Simulation summary

orthorhombic Na2CdO2 [No. 60], ion: Na, by: vacancy, directions: 1 by r²SCAN (on a learned potential's structures, which DFT didn't relax again where its forces were small, with any size correction from that potential's own relaxations) → migration barrier for Na by vacancies along the easiest path 0.18 eV